First-principles data

Ru2PtCuAl2 in C2 by r²SCAN => mean distance between the ruthenium site and the 12 closest atoms 2.689 Å
RuAl3 in C2/c by r²SCAN => mean distance between the ruthenium site and the 12 closest atoms 2.722 Å